DFT results

At the transition-state theory on HSE06-D3(BJ)//r2SCAN+rVV10 level, the reaction O-Sn(NMe2)3* + OH → O-Sn(NMe2)2(NMeCH2)* + H2O (hydrogen abstraction by a radical; following O-H* + Sn(NMe2)4 → O-Sn(NMe2)3* + HNMe2; the grafted Sn is bonded to one O of the surface) on hydroxylated (101) surface of α-cristobalite SiO2, 4.9 OH nm⁻², all single silanols (cell cross-section 1.63 nm² parallel to the surface) (remark: not checked against measurements; depends on whether the radical takes a hydrogen bond; the products lie above the transition state; the surface has already gained unpaired spins) shows a log10(k/s⁻¹) from the adsorbed state at 100 °C of 4.4, a log10(k/s⁻¹) from the adsorbed state at 200 °C of 6.0, a log10(k/s⁻¹) from the adsorbed state at 300 °C of 7.1 and a log10(k/s⁻¹) from the adsorbed state at 400 °C of 7.9.

At the transition-state theory on rev-vdW-DF2//r2SCAN+rVV10 level, the reaction NH2* + H* → NH3(g) (recombinative desorption) at two neighbouring top atoms (Ga-NH2 and Ga-H) on Si-substituted GaN(0001) (one Si at the closest equivalent top-layer position with no bond to the reaction site, surface otherwise H-covered) (H adatoms at 0.75 per surface atom, 1.05 nm² cell) (remark: r2SCAN+rVV10 missed its lab check on barriers; a higher saddle may lie on the way; the products lie above the transition state; the surface rearranged as it relaxed) shows a log10 k (k in s⁻¹) at 700 °C of 5.9, a log10 k (k in s⁻¹) at 900 °C of 7.3 and a log10 k (k in s⁻¹) at 1100 °C of 8.3.

At the transition-state theory on rev-vdW-DF2//r2SCAN+rVV10 level, the reaction SiH2Cl2(g) → SiH2Cl* + Cl* (dissociative adsorption) at two bonded surface atoms (bare Si and bare Si) on H-terminated Si(110) except at the reaction site (cell cross-section 1.25 nm² parallel to the surface) (remark: r2SCAN+rVV10 missed its lab check on barriers) shows a log10(k/s⁻¹) from the adsorbed state at 800 °C of 11.3 and a log10(k/s⁻¹) from the adsorbed state at 1000 °C of 11.4.

At the transition-state theory on rev-vdW-DF2//r2SCAN+rVV10 level, the reaction Cl* + AlMe2* → AlMe2Cl (ligand's removal by a reducing agent's fragment; following AlMe2Cl → AlMe2* + Cl*; the grafted Al is bonded to three Mo of the surface) on adsorbate-free Mo(110) (cell cross-section 1.12 nm² parallel to the surface) (remark: not checked against measurements; the products lie above the transition state) shows a log10 k (k in s⁻¹) at 100 °C of 6.2, a log10 k (k in s⁻¹) at 200 °C of 7.4, a log10 k (k in s⁻¹) at 300 °C of 8.3 and a log10 k (k in s⁻¹) at 400 °C of 8.9.

According to transition-state theory on rev-vdW-DF2//r2SCAN+rVV10, the ligand transfer F* + Hhfac → hfac* + HF, which hands hfac to a top In atom (originally bonded to 6 F) on InF3(01-12) slab (simulation cell with a 1.17 nm² cross-section parallel to the surface) (remark: r2SCAN+rVV10 missed its lab check on barriers; the products lie above the transition state) has a log10(k/s⁻¹) from the adsorbed state at 150 °C of 6.9, a log10(k/s⁻¹) from the adsorbed state at 250 °C of 8.1 and a log10(k/s⁻¹) from the adsorbed state at 350 °C of 8.9.

At the transition-state theory on HSE06-D3(BJ)//r2SCAN+rVV10 level, the reaction Cl* + H* → HCl(g) (recombinative desorption) at neighbouring atoms of two dimers in one row (Ge-Cl and Ge-H) on clean Ge(001)-(2×1) apart from the reaction site (cell cross-section 2.56 nm² parallel to the surface) (remark: r2SCAN+rVV10 missed its lab check on barriers; the products lie above the transition state) shows a log10 k (k in s⁻¹) at 300 °C of 1.2, a log10 k (k in s⁻¹) at 400 °C of 2.9 and a log10 k (k in s⁻¹) at 500 °C of 4.2.

According to transition-state theory on rev-vdW-DF2//r2SCAN+rVV10, the reaction TiCl2* → TiCl* + Cl* (further dissociation; following TiCl4 → TiCl3* + Cl* and then TiCl3* → TiCl2* + Cl*; the grafted Ti is bonded to four Ru of the surface) on adsorbate-free Ru(0001) (cell cross-section 1.01 nm² parallel to the surface) (remark: not checked against measurements) has a log10 k (k in s⁻¹) at 100 °C of 3.4, a log10 k (k in s⁻¹) at 200 °C of 5.4, a log10 k (k in s⁻¹) at 300 °C of 6.6 and a log10 k (k in s⁻¹) at 400 °C of 7.5.

According to transition-state theory on HSE06-D3(BJ)//r2SCAN+rVV10, the reaction GeH4(g) → GeH3* + H* (dissociative adsorption) at the two atoms of one dimer (bare Si and bare Si) on clean Si0.75Ge0.25(001)-(2×1), coherently strained to the Si lattice constant (−1.0%) (cell cross-section 2.36 nm² parallel to the surface) (remark: r2SCAN+rVV10 missed its lab check on barriers; one random arrangement of the alloy) has a log10(k/s⁻¹) from the adsorbed state at 800 °C of 10.5 and a log10(k/s⁻¹) from the adsorbed state at 1000 °C of 10.8.

At the transition-state theory on rev-vdW-DF2//r2SCAN+rVV10 level, the reaction O-AlMeCl* + H2O → O-AlCl(OH)* + CH4 (co-reactant's ligand exchange; following O-H* + AlMe2Cl → O-AlMeCl* + CH4; the grafted Al is bonded to one O and one OH of the surface) on amorphous InGaZnO4 with 6.9 OH per nm² (1.16 nm² cell) (remark: r2SCAN+rVV10 missed its lab check on barriers; a higher saddle may lie on the way; one patch of a glass that a learned potential made; other bonds change too; the barrier may be largely the molecule's release from another site) shows a log10(k/s⁻¹) from the adsorbed state at 300 °C of 3.0 and a log10(k/s⁻¹) from the adsorbed state at 400 °C of 4.5.

According to transition-state theory on HSE06-D3(BJ)//r2SCAN+rVV10, the reaction SiCl2(g) + Cl* → SiCl3* (insertion in a surface bond) at a surface Si atom on Si(001)-(2×1):Cl with a single C atom directly beneath the reaction site (cell cross-section 2.36 nm² parallel to the surface) (remark: not checked against measurements) has a log10(k/s⁻¹) from the adsorbed state at 800 °C of 10.2 and a log10(k/s⁻¹) from the adsorbed state at 1000 °C of 10.4.

At the transition-state theory on r2SCAN+rVV10 level, the reaction SiH2Cl2(g) → SiH2Cl* + Cl* (dissociative adsorption) at two neighbouring rebonded atoms at a step's foot (bare Ge and bare Ge) on otherwise H-covered Si(001)-(2×1) with SB steps (rebonded) (cell cross-section 4.73 nm² parallel to the surface) (remark: this method missed its lab check on barriers) shows a log10(k/s⁻¹) from the adsorbed state at 800 °C of 11.2 and a log10(k/s⁻¹) from the adsorbed state at 1000 °C of 11.3.

According to transition-state theory on HSE06-D3(BJ)//r2SCAN+rVV10, the reaction H* + H* → H2(g) (recombinative desorption) at neighbouring atoms of two dimers in one row (Si-H and Si-H) on H-covered Si0.25Ge0.75(001)-2×1 (cell cross-section 2.51 nm² parallel to the surface) (remark: r2SCAN+rVV10 missed its lab check on barriers; one random arrangement of the alloy) has a log10 k (k in s⁻¹) at 300 °C of -6.4, a log10 k (k in s⁻¹) at 400 °C of -3.3 and a log10 k (k in s⁻¹) at 500 °C of -1.1.

At the transition-state theory on r2SCAN+rVV10 level, the reaction C2H5* + H* → C2H6(g) (recombinative desorption) at two bonded surface atoms (Ga-C2H5 and N-H) on otherwise bare GaN(11-20) (cell cross-section 1.14 nm² parallel to the surface) (remark: this method missed its lab check on barriers) shows a log10 k (k in s⁻¹) at 700 °C of 3.2, a log10 k (k in s⁻¹) at 900 °C of 5.0 and a log10 k (k in s⁻¹) at 1100 °C of 6.2.

At the transition-state theory on rev-vdW-DF2//r2SCAN+rVV10 level, the reaction SiH2* → SiH* + H* (decomposition of an adsorbed fragment; the group's H moves to a surface Si atom that is bonded to its site) bridging neighbouring atoms of two dimers in one row (Si and Si) on otherwise clean Si(001)-2×1, with one P atom just under the site (2.36 nm² cell) (remark: r2SCAN+rVV10 missed its lab check on barriers) shows a log10 k (k in s⁻¹) at 400 °C of 6.9, a log10 k (k in s⁻¹) at 600 °C of 8.3, a log10 k (k in s⁻¹) at 800 °C of 9.2 and a log10 k (k in s⁻¹) at 1000 °C of 9.8.

According to transition-state theory on r2SCAN+rVV10, the ligand transfer F* + AlCl(CH3)2 → Cl* + AlF(CH3)2, which hands Cl to a top Ga atom (originally bonded to 6 F) on GaF3 (01-12) facet at its site of sixfold coordination (simulation cell with a 2.01 nm² cross-section parallel to the surface) (remark: this method missed its lab check on barriers; a higher saddle may lie on the way; a lower path may exist; the products lie above the transition state) has a log₁₀ k at 150 °C (k in s⁻¹, from the initial state) of 0.7, a log₁₀ k at 250 °C (k in s⁻¹, from the initial state) of 2.9 and a log₁₀ k at 350 °C (k in s⁻¹, from the initial state) of 4.4.

According to transition-state theory on HSE06-D3(BJ)//r2SCAN+rVV10, the reaction AsH2* → AsH* + H* (decomposition of an adsorbed fragment; the group's H moves to a surface As atom that is three or more bonds from its site, and its As atom bonds to a surface Ga atom that is two bonds from its site) at a threefold atom at the trench's edge and the dimer atom that it bears (Ga-AsH2 and As-H) on otherwise clean GaAs(001)-β2(2×4) (2.55 nm² cell) (remark: r2SCAN+rVV10 missed its lab check on barriers) has a log10 k (k in s⁻¹) at 400 °C of 2.7, a log10 k (k in s⁻¹) at 550 °C of 4.5 and a log10 k (k in s⁻¹) at 700 °C of 5.8.

According to transition-state theory on r2SCAN+rVV10, the reaction PH3(g) → PH2* + H* (dissociative adsorption; PH2 goes to the Si atom and H to the Sn atom) at the two atoms of one dimer (bare Si and bare Sn) on clean (001) surface of silicon with 2×1 periodicity (cell cross-section 2.36 nm² parallel to the surface) (remark: this method missed its lab check on barriers) has a log10(k/s⁻¹) from the adsorbed state at 800 °C of 7.7 and a log10(k/s⁻¹) from the adsorbed state at 1000 °C of 8.5.

At the transition-state theory on rev-vdW-DF2//r2SCAN+rVV10 level, the reaction N-AlMe(OiPr)* + H → N-AlMe* + iPrOH (ligand's removal by a hydrogen atom; following N-H* + AlMe2(OiPr) → N-AlMe(OiPr)* + CH4; the grafted Al is bonded to one N and one NH2 of the surface) on AlN(10-10), with one NH2 on each top Al and one H on each top N (0.93 nm² cell) (remark: not checked against measurements; the products lie above the transition state) shows a log10(k/s⁻¹) from the adsorbed state at 300 °C of 8.0 and a log10(k/s⁻¹) from the adsorbed state at 400 °C of 8.7.

According to transition-state theory on HSE06-D3(BJ)//r2SCAN+rVV10, the reaction N-H* + N-Hf(NMe2)3* → (N)2Hf(NMe2)2* + HNMe2 (later ligand exchange; following N-H* + Hf(NMe2)4 → N-Hf(NMe2)3* + HNMe2; the grafted Hf is bonded to one NH and one NH2 of the surface) on β-Si3N4(0001) surface with 6.0 NH2/nm² and 6.0 NH/nm² (cell cross-section 1.50 nm² parallel to the surface) (remark: r2SCAN+rVV10 missed its lab check on barriers; the products lie above the transition state) has a log10 k (k in s⁻¹) at 100 °C of 4.8, a log10 k (k in s⁻¹) at 200 °C of 6.4, a log10 k (k in s⁻¹) at 300 °C of 7.5 and a log10 k (k in s⁻¹) at 400 °C of 8.3.

According to transition-state theory on HSE06-D3(BJ)//r2SCAN+rVV10, the ligand transfer F* + AlCl3 → Cl* + AlFCl2, which hands Cl to a top Zr atom (originally bonded to 6 F) on beta-ZrF4 (100) (simulation cell with a 1.54 nm² cross-section parallel to the surface) (remark: r2SCAN+rVV10 missed its lab check on barriers; a higher saddle may lie on the way; a lower path may exist; the products lie above the transition state) has a log10(k/s⁻¹) from the adsorbed state at 150 °C of 11.8, a log10(k/s⁻¹) from the adsorbed state at 250 °C of 12.0 and a log10(k/s⁻¹) from the adsorbed state at 350 °C of 12.1.

At the transition-state theory on RPBE//r2SCAN+rVV10 level, the etch step *AuCl + *Cl → AuCl2(g) (the Au is an adatom, and takes Cl from the terrace) on Au(111) bearing 5.2 terrace Cl per nm² (simulation cell with a 1.16 nm² cross-section parallel to the surface) (remark: not checked against measurements; the products lie above the transition state) shows a log10 k for crossing the barrier at 25 °C (k in s⁻¹) of 6.1, a log10 k for crossing the barrier at 250 °C (k in s⁻¹) of 8.8 and a log10 k for crossing the barrier at 600 °C (k in s⁻¹) of 10.3.